Calculated properties

With r²SCAN on HSE06 geometries, we obtain for a molybdenum substitutional on titanium in rutile TiO2 (charge 0, spin 1, about C2h symmetry, nucleus: Ti with 6 O at 1.89 to 2.00 Å, 2.97 Å from the atom with the most spin, mean of 2 alike) (remark: not checked against measurements) a CQ(⁴⁷Ti) of 16.9 MHz. Calculations on the reaction HBr(g) → Br(surface) + 1/2 H2(g) on Br adsorbed on clean Al(100), coverage 9.4 nm⁻² (1.27 nm² supercell) with RPBE//r²SCAN+rVV10 (remark: r2SCAN+rVV10 missed its lab check; a rebuilt layer, which a real surface needn't reach) yield an average ΔE of reaction over the coverage range from zero to the present coverage of -1.03 eV. With r²SCAN with HSE06 band edges, we obtain for an iodine substitutional on selenium in ordered Mg0.125Zn0.875Se (space group F-43m, cubic) (ordered alloy, 16e Wyckoff site, 4-fold Zn coordination, average bond length 2.47 Å, defect-favouring growth limit, μ_I = -1.22 eV and μ_Se = -1.7 eV referenced to the pure elements) (remark: not converged with the cell's size; not checked against measurements) a formation energy in the +1 charge state with the Fermi level at the valence band maximum of -0.97 eV and a formation energy for EF in the middle of the band gap of 0.28 eV. With PBEsol ΔSCF on r²SCAN+rVV10 geometries, we obtain for a surface Si atom (bonded to 4 Ni and Si, and to N of the adsorbate; 0.2 Å above the adsorbate-free surface's top heavy atom; one of 2 alike) beside intact adsorbed Zr(NEtMe)4 on bare NiSi(010), in the setting Pnma, whose b is the shortest axis (coverage 0.44 per nm²) (remark: its lab check passed, but had no case like this; the thin slab distorts; the surface is metastable, as it has a lower form; partly dissociated, with a bond stretched by over 18%) a BE(Si 2p3/2) relative to the Fermi edge with single-line experimental calibration of 99.87 eV and a ΔBE(Si 2p3/2) vs. the substrate peak of 0.11 eV. Calculations on a surface W atom (bonded to 10 W, and to Al of the adsorbate; level with the adsorbate-free surface's top heavy atom; one of 2 alike) beside the adsorbed product of the step AlHMe2 → AlMe2* + H* on clean W(110) (areal coverage of 0.88 per square nanometer) with r²SCAN+rVV10 (remark: the product may have lower forms) yield a length of the shortest tungsten–tungsten bond of 2.67 angstrom, a longest W-W bond distance of 3.24 angstrom and a bond length between surface W and adsorbate Al of 2.67 angstrom. Calculations on a palladium substitutional on germanium in argutite (GeO2) (charge -1, spin 1/2, about C2h symmetry, nucleus: O with 2 Ge at 1.80 Å and 1 Pd at 2.08 Å, 2.08 Å from the atom with the most spin, mean of 2 alike) with r²SCAN on HSE06 geometries yield a ¹⁷O nuclear quadrupole coupling e²Qq/h of 7.48 MHz and a local spin population from Voronoi analysis of 0.106 electrons. With r2SCAN, we obtain for an O atom (bonded to 2 Ga and 2 Zn; 2.98 Å from the defect) at an O vacancy holding one H (charge -1; as H on metal; the missing O was bonded to 3 Ga; nearest metals Ga at 1.2 Å, Ga at 1.8 Å, Ga at 2.8 Å, Ga at 2.9 Å and Zn at 3.5 Å) in a-Ga-Zn-O (cation ratio Ga:Zn = 2:1) (remark: such values missed their lab check; a learned potential made the glass; metals trap two of the electrons) a ¹⁷O NMR quadrupolar coupling parameter C_Q of 2.10 MHz and a quadrupole asymmetry parameter η of 0.75. Calculations on the complex formed by a substitutional silicon atom and a substitutional sulfur atom in C (space group Fd-3m, cubic) (charge -1, spin 1/2, about Cs symmetry, nucleus: C with 4 C at 1.50 to 1.57 Å, 1.5 Å from the atom with the most spin) with HSE06 yield a carbon-13 contact hyperfine coupling of 35.7 MHz, a dipolar part of the ¹³C hyperfine interaction, (A∥ − A_iso)/2 of 1.11 MHz, a local spin population from Voronoi analysis of 0.006 electrons, a s-orbital spin population in the atom's PAW sphere of 0.004 electrons and a l = 1 component of the spin population in the atom's PAW sphere of -0.007 electrons.